Calculated properties

r2SCAN run on tetragonal CaCu2Al2 in I4/mmm finished: shear elastic modulus = 37.4 GPa, Young's modulus (Y) = 96.9 GPa
r2SCAN run on rhombohedral BaTeO3 (barium tellurite) in R3m finished: electron density-of-states effective mass = 1.45 mₑ, lightest principal electron mass = 0.46 mₑ, electron effective mass in the heaviest direction = 0.80 mₑ, splitting between the lowest and next conduction bands at the conduction band minimum = 0.00 eV, hole DOS mass = 2.42 mₑ, lowest hole effective mass in any crystal direction = 0.68 mₑ
r2SCAN with the coupling to phonons run on hexagonal Mo4ReP5 in P-6m2 finished: Sommerfeld constant γ from r2SCAN = 12.29 mJ/(mol K²)
LDA run on orthorhombic CoP2 (cobalt diphosphide) in Pnnm, compare: structure finished: V_LDA = 12.42 Å3/atom, E_f (LDA) = -0.686 eV atom⁻¹
r2SCAN+rVV10 run on Rb2GeTe2S in C2/m finished: calculated energy band gap = 1.5 eV
r2SCAN+rVV10, from the optical spectrum run on tetragonal Lu5Zn2N5 in I4/mmm finished: conduction-electron plasma energy = 3.48 eV
r2SCAN+rVV10 with independent particles and HSE06's gap, where absorption reaches 1 per μm run on trigonal ZrSn2SeS5 in P3m1, gap: HSE06, wavelength: 589, thickness: 500 (remark: by direct transitions alone, 0.85 eV above the indirect gap) finished: absorption onset (α = 1 μm⁻¹) = 2.03 eV
rev-vdW-DF2 run on orthorhombic SnCl2F2 (tin dichloride difluoride) in Immm finished: formation enthalpy = -1.7 eV atom⁻¹